DFT results

A C atom (in C2H6N; bonded to 3 H and N; one of 2 alike) of the adsorbed product of the step Zr(NMe2)4 → Zr(NMe2)3* + NMe2* on clean TiN(100) (coverage 0.86 per nm²) was studied in r2SCAN on r2SCAN+rVV10 geometries (remark: the program warned about the relaxation's electronic state; the product may have lower forms; the hole is probably overscreened in this small cell), where its Bader charge of C (with the core hole, counting its charge) equals -0.75 e and its adsorbate's gain of Bader electrons with the core hole (which overstates the charge transfer) equals 0.60.
Within r2SCAN on r2SCAN+rVV10 geometries, a C atom (in C5H5Mg; bonded to H, 2 C and Mg; one of 5 alike) of reacted MgCp2 (split into C5H5Mg (on Pd) and C5H5 (on Pd)) on adsorbate-free Pd (111) facet (coverage 0.95 per nm²) (remark: other products may be lower) is found to have a Bader charge of C (ground state) of -0.25 e.
A C atom (in C4H12NSi; bonded to 3 H and C; one of 2 alike) of the adsorbed product of the step Ge-H* + SiH2(NEt2)2 → Ge-SiH2(NEt2)* + HNEt2 on dimerized Ge(100) (2×1) with a monolayer of H, one on each dimer atom (coverage 0.78 per nm²) was studied in r2SCAN on r2SCAN+rVV10 geometries (remark: the product may have lower forms), where its Bader charge of C (ground state) equals 0.01 e, its Bader charge of C (with the core hole, counting its charge) equals -1.13 e and its adsorbate's gain of Bader electrons with the core hole (which overstates the charge transfer) equals 0.20.
Within r2SCAN on r2SCAN+rVV10 geometries, a C atom (in a molecule with no bond to the surface; bonded to 3 H and C; one of 3 alike) of intact adsorbed tBuCOOH on (0001) surface of β-Si₃N₄ with NH₂ and NH coverages of 6.0 and 6.0 nm⁻² (coverage 0.67 per nm²) is found to have a Bader charge of C (ground state) of 0.02 e, a Bader charge of C (with the core hole, counting its charge) of -1.08 e, an adsorbate's gain of Bader electrons with the core hole (which overstates the charge transfer) of 0.06 and a range of the initial-state C 1s shifts over the like atoms (highest less lowest) of 0.20 eV.
Al on Si's site next to Cl on C's site in 4H-SiC (P63mc) (4H polytype, charge +2, on the Si site with 4 C at 1.88 to 1.89 Å and the C site with 4 Si at 1.89 Å, atom: C with 3 Si at 1.85 to 1.88 Å and 1 Al at 1.91 Å, 1.9 Å from the defect) was studied in r2SCAN meta-GGA, where its Bader charge of C (ground state) equals -2.79 e and its change in the Bader charge of C (from the perfect crystal) equals -0.06 e.
A C atom (bonded to 2 H, N and C; C-N 1.49 Å, C-C 1.52 Å; one of 2 alike) of intact adsorbed Zr(NEtMe)4 on clean Si(100)-p(2×2) surface with asymmetric dimers (coverage 0.42 per nm²) was studied in r2SCAN on r2SCAN+rVV10 geometries (remark: partly dissociated, with a bond stretched by over 18%), where its Bader charge of C (ground state) equals 0.35 e, its Bader charge of C (with the core hole, counting its charge) equals -0.76 e, its adsorbate's gain of Bader electrons with the core hole (which overstates the charge transfer) equals 0.20 and its range of the initial-state C 1s shifts over the like atoms (highest less lowest) equals 0.07 eV.
A C atom (bonded to 3 H and N; one of 8 alike) of intact adsorbed Zr(NMe2)4 on fluorine-terminated (101) surface of α-cristobalite SiO₂ with 4.9 F atoms/nm² (coverage 0.61 per nm²) was studied in r2SCAN on r2SCAN+rVV10 geometries (remark: at best metastable, as a reacted form is lower), where its Bader charge of C (ground state) equals 0.44 e, its Bader charge of C (with the core hole, counting its charge) equals -0.74 e, its adsorbate's gain of Bader electrons with the core hole (which overstates the charge transfer) equals 0.06 and its range of the initial-state C 1s shifts over the like atoms (highest less lowest) equals 0.87 eV.
A C atom (in C2H6N; bonded to 3 H and N; C-N 1.43 Å) of the adsorbed product of the step Hf(NMe2)3* → Hf(NMe2)2* + NMe2* (earlier: Hf(NMe2)4 dissociates at its bond to NMe2) on clean monoclinic ZrO₂(1̄11) slab (coverage 0.75 per nm²) was studied in r2SCAN on r2SCAN+rVV10 geometries (remark: the product may have lower forms), where its Bader charge of C (ground state) equals 0.44 e, its Bader charge of C (with the core hole, counting its charge) equals -0.76 e and its adsorbate's gain of Bader electrons with the core hole (which overstates the charge transfer) equals 0.25.